{"formula": "clean h-La2O3(0001) surface", "case": "N atom (bonded to 2 C, and to La of the surface) of intact adsorbed pyridine, adsorbate coverage of 0.83 per nm²", "xc": "r2SCAN+rVV10", "d_N-C [Å]": 1.34, "N–La bond length to the surface [Å]": 2.85, "Δz above the uppermost heavy atom of the adsorbate-free surface [Å]": 2.1}
{"formula": "clean Cu(111)", "case": "N atom (in CH3N; bonded to C, and to 3 Cu of the surface) of the adsorbed product of the step NMe2* → NMe* + CH3* (earlier: NMe2 is adsorbed alone), adsorbate coverage of 1.14 per nm²", "xc": "r2SCAN+rVV10", "remark": "the product may have lower forms", "d_N-C [Å]": 1.45, "shortest adsorbate–surface N–Cu distance [Å]": 1.89, "max. N-Cu bond length (adsorbate-substrate) [Å]": 1.90, "Δz above the uppermost heavy atom of the adsorbate-free surface [Å]": 1.2}
{"formula": "OH-terminated amorphous HfO2 (6.7 OH nm⁻²)", "case": "N atom (bonded to 2 C and Al; accepting an H bond from O) of intact adsorbed Al(NMe2)3, adsorbate coverage of 0.84 per nm²", "xc": "r2SCAN+rVV10", "remark": "one small patch, and a learned potential made the glass; at best metastable, as a reacted form is lower", "d_N-C [Å]": 1.46, "d_N-Al [Å]": 1.87, "r(H···A) as hydrogen-bond acceptor from O–H [Å]": 1.54, "Δz above the uppermost heavy atom of the adsorbate-free surface [Å]": 0.3}
{"formula": "clean Ni(111)", "case": "N atom (in C6H18N3Ti; bonded to 2 C and Ti; one of 2 alike) of the adsorbed product of the step Ti(NMe2)4 → Ti(NMe2)3* + NMe2*, adsorbate coverage of 1.20 per nm²", "xc": "r2SCAN+rVV10", "remark": "the product may have lower forms", "d_N-C [Å]": 1.45, "d_N-Ti [Å]": 1.93, "Δz above the uppermost heavy atom of the adsorbate-free surface [Å]": 3.4}
{"formula": "bare AlN(10-10)", "case": "N atom (bonded to 2 C and Hf) of adsorbed HfCp(NMe2)3 (with a ligand detached from its metal), coverage 0.59 per nm²", "xc": "r2SCAN+rVV10", "remark": "partly dissociated, with a bond stretched by over 18%; at best metastable, as a reacted form is lower", "d_N-C [Å]": 1.45, "d_N-Hf [Å]": 2.05, "Δz above the uppermost heavy atom of the adsorbate-free surface [Å]": 3.8}
{"formula": "(0001)-oriented β-Si3N4 with surface concentrations of 6.0 × 10¹⁴ NH2/cm² and 6.0 × 10¹⁴ NH/cm²", "case": "N atom (in a molecule with no bond to the surface; bonded to 2 C and Zr; accepting an H bond from N; one of 3 alike) of intact adsorbed ZrCp(NMe2)3, adsorbate coverage of 0.67 per nm²", "xc": "r2SCAN+rVV10", "d_N-C [Å]": 1.45, "d_N-Zr [Å]": 2.07, "r(H···A) as hydrogen-bond acceptor from N–H [Å]": 2.31, "Δz above the uppermost heavy atom of the adsorbate-free surface [Å]": 3.0}
{"formula": "clean Ta(110)", "case": "N atom (in C2H5N; bonded to 2 C, and to 3 Ta of the surface) of reacted SiMe2(NMe2)2 (split into C4H12NSi (on Ta), C2H5N (on Ta) and H (on Ta)), adsorbate coverage of 0.81 per nm²", "xc": "r2SCAN+rVV10", "remark": "other products may be lower", "d_N-C [Å]": 1.47, "shortest adsorbate–surface N–Ta distance [Å]": 2.19, "max. N-Ta bond length (adsorbate-substrate) [Å]": 2.57, "Δz above the uppermost heavy atom of the adsorbate-free surface [Å]": 1.6}